Calculated properties

formula, space group, case, functional, result
SrMgO2, P3121, on the lattice of BaMgO2, DFT-PBEsol, lowest optical phonon at the zone centre (negative if imaginary) 54.70 cm⁻¹; mean electronic relative permittivity 3.410; long-wavelength refractive index (mean over directions) 1.847; birefringence (extraordinary less ordinary index) 0.018
3R-NbS2, "R3m, no. 160", -, HSE06+D3(BJ), lowest optical phonon at the zone centre (negative if imaginary) 237.3 cm⁻¹
rhombohedral Ag2Cu3Al3, "R32, no. 155", -, DFT-PBEsol, lowest optical phonon at the zone centre (negative if imaginary) 51.69 cm⁻¹
orthorhombic RbBeCl3, "Cmc21, no. 36", -, DFT-PBEsol, lowest optical phonon at the zone centre (negative if imaginary) 33.42 cm⁻¹; mean electronic relative permittivity 2.557; long-wavelength refractive index (mean over directions) 1.599
monoclinic Ag2HfCl2Br4, "C2/m, no. 12", -, DFT-r2SCAN, lowest optical phonon at the zone centre (negative if imaginary) 15.21 cm⁻¹; mean electronic relative permittivity 3.929; long-wavelength refractive index (mean over directions) 1.982
hexagonal LiTaO2, "P63/mmc, no. 194", -, PET-OMAD-S (machine-learned potential), lowest optical phonon at the zone centre (negative if imaginary) 51.07 cm⁻¹
tetragonal CaYPt2, "P4/mmm, no. 123", -, DFT-HSE06, lowest optical phonon at the zone centre (negative if imaginary) 70.17 cm⁻¹
rhombohedral Ga5N2As3, "R3m, no. 160", pressurized to 9 GPa, DFT-PBEsol, lowest optical phonon at the zone centre (negative if imaginary) 35.44 cm⁻¹
cubic ScNiCuZn, "F-43m, no. 216", -, PET-OMat-S (machine-learned potential), lowest optical phonon at the zone centre (negative if imaginary) 106.6 cm⁻¹
hexagonal NaCaLuH6, "P-6, no. 174", pressurized to 2.5 GPa, DFT-PBEsol, lowest optical phonon at the zone centre (negative if imaginary) 61.10 cm⁻¹
cubic Na2PdH6, "Fm-3m, no. 225", -, DFT (LDA), lowest optical phonon at the zone centre (negative if imaginary) 152.2 cm⁻¹; mean electronic relative permittivity 3.886; long-wavelength refractive index (mean over directions) 1.971; birefringence (extraordinary less ordinary index) 0.000
tetragonal LaPdGe2Si, "I4mm, no. 107", "(100) biaxial strain, ε = +2%", DFT-PBEsol, lowest optical phonon at the zone centre (negative if imaginary) 88.76 cm⁻¹
triclinic Mg2V2O7, "P-1, no. 2", -, DFT-r2SCAN, lowest optical phonon at the zone centre (negative if imaginary) 68.65 cm⁻¹; mean electronic relative permittivity 3.760; long-wavelength refractive index (mean over directions) 1.939
Ba2CrSbO6, Fm-3m, "+1.5% biaxial strain in the (111) plane, other dimensions held", PBE0, lowest optical phonon at the zone centre (negative if imaginary) 122.2 cm⁻¹
YIn2Al, P4/mmm, -, DFT-r2SCAN, lowest optical phonon at the zone centre (negative if imaginary) 95.97 cm⁻¹; resistivity from phonons at 300 K (in the basal plane) 12.36 μΩ cm; resistivity from phonons at 300 K (along c) 14.28 μΩ cm; electron-phonon coupling constant λ 0.438; electrons' mean free path at 300 K 9.996 nm
tetragonal ordered AlP0.8As0.2, "I-4, no. 82", pressurized to 1.5 GPa, DFT-PBEsol, lowest optical phonon at the zone centre (negative if imaginary) 131.9 cm⁻¹; mean lattice thermal conductivity at 300 K 38.05 W/(m K); lattice thermal conductivity across the c axis at 300 K 38.19 W/(m K); lattice thermal conductivity along the c axis at 300 K 37.78 W/(m K); mean lattice thermal conductivity at 300 K with a single isotope of each element 38.05 W/(m K)
ScInGaN3, P3m1, -, DFT-PBEsol, lowest optical phonon at the zone centre (negative if imaginary) 110.2 cm⁻¹; mean electronic relative permittivity 9.442; mean lattice thermal conductivity at 300 K 6.068 W/(m K); lattice thermal conductivity across the c axis at 300 K 6.307 W/(m K); lattice thermal conductivity along the c axis at 300 K 5.590 W/(m K); mean lattice thermal conductivity at 300 K with a single isotope of each element 6.079 W/(m K)
Rh2ZnIn, P4/mmm, -, PET-OMat-S (machine-learned potential), lowest optical phonon at the zone centre (negative if imaginary) 123.1 cm⁻¹
tetragonal ordered Hf0.5Ti0.5Au, "P4mm, no. 99", -, PET-MAD-S 1.6 (machine-learned potential), lowest optical phonon at the zone centre (negative if imaginary) 97.09 cm⁻¹
pyrite-type PtSb2, Pa-3, -, DFT (LDA), lowest optical phonon at the zone centre (negative if imaginary) 75.02 cm⁻¹
Ag2ZnSiS4, Pmn21, -2% biaxial strain in the (001) plane, DFT-r2SCAN, lowest optical phonon at the zone centre (negative if imaginary) 35.18 cm⁻¹; mean electronic relative permittivity 5.911; long-wavelength refractive index (mean over directions) 2.431
Au2Al, Cmmm, -, DFT-r2SCAN, lowest optical phonon at the zone centre (negative if imaginary) -47.10 cm⁻¹
tetragonal InGa2P3, "I-4m2, no. 119", "(001) biaxial strain, ε = -2.4%", DFT-r2SCAN, lowest optical phonon at the zone centre (negative if imaginary) 74.48 cm⁻¹; mean lattice thermal conductivity at 300 K 52.04 W/(m K); lattice thermal conductivity across the c axis at 300 K 58.30 W/(m K); mean lattice thermal conductivity at 300 K with a single isotope of each element 54.57 W/(m K)
tetragonal BaMn2Bi2, "I4/mmm, no. 139", pressurized to 2 GPa, DFT-r2SCAN, lowest optical phonon at the zone centre (negative if imaginary) 59.32 cm⁻¹